PBEsol gives Ca₂BN₂Cl (space group R3̄m) an E_f of -1.6 eV atom⁻¹.

LDA gives Ag₃Ni₂Ti₃ (space group P6̄2m) (remark: doubtful: it includes the strain energy of another functional's geometry) an E_f of -0.2 eV atom⁻¹.

MACE-MPA-0 (machine-learned potential) gives PtAsTe (space group Pmn2₁) an E_f of -0.4 eV atom⁻¹.

PET-MAD-S 1.6 (machine-learned potential) gives InAg₃ (space group P6₃/mmc) an E_f of -0.1 eV atom⁻¹.

LDA gives Cd2Si2P3As (space group C2) an E_f of -0.2 eV atom⁻¹.

r2SCAN predicts that MnP-type PdGe has an E_f of -0.4 eV atom⁻¹.

LDA gives BaO2 (space group I41/amd) (remark: doubtful: a missing or small moment may come from starting with too little spin, or none) an E_f of -1.2 eV atom⁻¹. When BaO2 (I4/mmm) is measured, the formation enthalpy is -629.7 kJ/mol (298 K).

SevenNet-0 (machine-learned potential) gives TiMoAuAl (space group Pmmm) an E_f of -0.5 eV atom⁻¹.

SevenNet-l3i5 (machine-learned potential) predicts that PtIrAl2 (space group I-4m2) has an E_f of -0.8 eV atom⁻¹.

PBEsol predicts that Cs2Rb2CdP2 (space group R-3m) has an E_f of -0.3 eV atom⁻¹.

MS1 predicts that InCuPtHf (space group F4̄3m) has an E_f of -0.6 eV atom⁻¹.

PBEsol gives Al₄YSr (space group I4̄m2) an E_f of -0.3 eV atom⁻¹.

r2SCAN+D3(BJ)-ATM gives HgSe (space group P4₂/mnm) an E_f of -0.2 eV atom⁻¹. When HgSe (F-43m) is measured, the formation enthalpy is -59.5 kJ/mol (298 K).

r2SCAN+SOC gives Ga3B2NAs4 (space group R3m) (remark: doubtful: it includes the strain energy of another functional's geometry) an E_f of -0.1 eV atom⁻¹.

r2SCAN predicts that Cu₃C (space group P6₃22) has an E_f of 0.6 eV atom⁻¹.

PBEsol gives RbLiS (space group P4/nmm) an E_f of -1.2 eV atom⁻¹.

GAM gives Y3CuAl3Ge2 (space group P-62m) an E_f of -0.5 eV atom⁻¹.

HSE06 predicts that Cu₂RhBa₂ (space group R3̄m) has an E_f of -0.1 eV atom⁻¹.

PBEsol predicts that InKC₂O₆ (space group R3̄) has an E_f of -1.7 eV atom⁻¹.

LDA gives GaNiRhZr (space group F4̄3m) an E_f of -0.7 eV atom⁻¹.

HSE06 predicts that Pt₂SiGe₃ (space group Pn3̄m) has an E_f of -0.4 eV atom⁻¹.

PBEsol+D3(BJ) predicts that CsKHgSe2 (space group I-4m2) has an E_f of -0.7 eV atom⁻¹.

SevenNet-0 (machine-learned potential) predicts that AlGa₂Sr₄ (space group R3̄m) has an E_f of -0.2 eV atom⁻¹.

PBEsol gives V₂Zr₂CN₃ (space group Cmmm) (remark: doubtful: two programs disagree under PBEsol) an E_f of -1.2 eV atom⁻¹.